First-principles data

| Compound | Space group | Method | Result |
|---|---|---|---|
| ZrFe$_2$O$_5$ | Cmcm | r2SCAN+U | compression modulus 169 GPa |
| Ti$_4$Zr$_3$As$_4$ | Immm | r2SCAN | mean imaginary part of the interband dielectric function from 800 to 2500 nm 33 |
| In$_6$Pd$_3$Sr$_2$ | P$\bar{6}$2m | r2SCAN | (ρλ)_max (worst transport axis) 20.0 ×10⁻¹⁶ Ω m² |
| AlPt$_2$Y$_2$ | Immm | r2SCAN | yttrium 4d density of states at the Fermi energy per eV per yttrium atom 0.78; platinum 5d density of states at the Fermi energy per eV per platinum atom 0.18; aluminum 3p density of states at the Fermi energy per eV per aluminum atom 0.61 |
| CdCeBa$_2$S$_5$ | Cmc2$_1$ | r2SCAN+rVV10 | average Bader volume per Ba atom 26.2 Å^3; average Bader volume per Ce atom 18.7 Å^3; average Bader volume per Cd atom 19.3 Å^3; average Bader volume per S atom 30.0 Å^3 |
| Cu$_2$Rh$_5$Cr | I4/mmm | r2SCAN | 3d orbital population per Cr atom (occupied states) 4.9; occupied Cr 3d band centre relative to E$_F$ -2.34 eV; 4d orbital population per Rh atom (occupied states) 8.3; occupied Rh 4d band centre relative to E$_F$ -2.88 eV; 3d orbital population per Cu atom (occupied states) 9.7; occupied Cu 3d band centre relative to E$_F$ -2.71 eV |
| La$_2$GeTe | R$\bar{3}$m | r2SCAN+rVV10 | elastic tensor component C$_{11}$ 101 GPa; elastic tensor component C$_{12}$ 30.4 GPa; elastic tensor component C$_{13}$ 40.8 GPa; elastic tensor component C$_{33}$ 88.1 GPa; elastic tensor component C$_{44}$ 46.9 GPa; elastic tensor component C$_{14}$ 18.2 GPa |
| Fe4Ni15As | P4/mmm | r2SCAN | atomic volume 11 Å³/atom |
| VMg$_3$O$_4$ | Cmmm | r2SCAN+U | average Bader volume per Mg atom 4.5 Å^3; average Bader volume per V atom 9.4 Å^3; average Bader volume per O atom 13.3 Å^3 |
| YCa$_4$Se$_5$ | I4/mmm | r2SCAN+rVV10 | (ρλ)_max (worst transport axis) 296 ×10⁻¹⁶ Ω m² |
| ZrScAs | P4/nmm | r2SCAN | wavelength of the reflectance dip 570 nm; reflectance at the local minimum of the reflection spectrum 37 % |
| MnZnF$_4$ | Cc | r2SCAN+U | electron effective mass at 5° from the a axis 0.47 m_0; electron effective mass along [010] 0.49 m_0; electron effective mass at 5° from the normal to the ab plane 0.50 m_0 |
| Pb$_2$As$_2$Po$_5$ | P$\bar{3}$m1 | r2SCAN+rVV10 | DOS(E$_F$) (with SOC) 0.06 per eV per atom |
| NiCoMnGe | F$\bar{4}$3m | r2SCAN | plasma frequency ω$_p$ 5.66 eV; r.m.s. Fermi speed 7.70 ×10⁵ m/s; resistivity–mean free path product (ρλ) 14.0 ×10⁻¹⁶ Ω m²; degree of transport spin polarisation 99 % |
| FeCsCl$_4$ | Pnma | r2SCAN+U+rVV10 shifted to the HSE06 gap | RI (long-wavelength limit) 1.73; high-frequency relative permittivity 2.99; real part of the complex refractive index at 589 nm 1.78; long-wavelength birefringence 0.018; 589 nm birefringence 0.020; Abbe number 18 |
| InFeSc$_2$ | P4/mmm | r2SCAN | relative change in magnetic moment per unit volumetric strain, (dM/M)/(dV/V) 1.31; bulk modulus B 77.3 GPa |
| Sc2CoZn3 | R-3m | r2SCAN | main component V$_{zz}$ of the EFG tensor at Sc 0.91 ×10²¹ V/m²; EFG asymmetry parameter η at the Sc site 0.00; Sc quadrupolar coupling magnitude 4.86 MHz; position of the highest-frequency peak in the scandium NQR spectrum 1.04 MHz; main component V$_{zz}$ of the EFG tensor at Co 2.31 ×10²¹ V/m²; EFG asymmetry parameter η at the Co site 0.00 |
| YPm$_2$Tl$_3$Se$_6$ | C2/m | r2SCAN+rVV10 | ΔE(VB1–VB2) 1.03 eV |
| LaTmS3 | P21/m | r2SCAN | 5d orbital population per La atom (occupied states) 1.7; 4f orbital population per La atom (occupied states) 0.2; centre of gravity of the occupied La 4f states with respect to the top of the valence band -1.73 eV; 5d orbital population per Tm atom (occupied states) 1.8; 3p orbital population per S atom (occupied states) 4.7; centre of gravity of the occupied S 3p states with respect to the top of the valence band -2.18 eV |
| MnCu$_5$F$_{12}$ | C2/m | r2SCAN+U shifted to the HSE06 gap | refractive index at 589 nm at 10° to the c axis 1.94; refractive index n along [010] at λ = 589 nm 1.95; RI at 589 nm (vibration direction 15° from a) 2.07 |
| Pd$_4$Hf$_3$Sb$_4$ | I$\bar{4}$2m | HSE06 | calculated E$_{gap}$ 0.8 eV |
| MgZn2Ga5 | Immm | r2SCAN | ε$_1$ at 633 nm -37; Im(ε) at 633 nm 35 |
| Ga$_2$CoY$_8$ | C2/m | r2SCAN | average Y Bader charge 1.01 e; average Co Bader charge -2.92 e; average Ga Bader charge -2.47 e |
| FeSr$_3$N$_3$ | P6$_3$/m | r2SCAN | 3d orbital population per Fe atom (occupied states) 6.2; occupied Fe 3d band centre relative to E$_F$ -4.03 eV; 2p orbital population per N atom (occupied states) 4.5; occupied N 2p band centre relative to E$_F$ -3.65 eV |